First-principles data

tetragonal Ca2Ir3ZnGa4 (No. 115) was studied in r²SCAN, where its elastic tensor component C11 equals 137 GPa, its elastic tensor component C12 equals 82.2 GPa, its elastic tensor component C13 equals 112 GPa, its elastic tensor component C33 equals 166 GPa, its elastic tensor component C44 equals 33.1 GPa and its elastic tensor component C66 equals 27.8 GPa.
monoclinic Cu3Mo2O8(OH)2 (No. 14) was studied in r2SCAN+U, where its magnitude of e²qQ/h at the H site equals 0.256 MHz and its highest pure quadrupole resonance frequency of hydrogen equals 0.193 MHz.
Within r2SCAN+U+rVV10, Na2CrSnBr6 (P1) is found to have a computed minimum direct band gap of 1.00 eV and a computed band gap including spin-orbit coupling of 0.99 eV.
Within r²SCAN, hexagonal Zr2Co4P3 (No. 189) is found to have a crystal density of 7.43 g/cm³.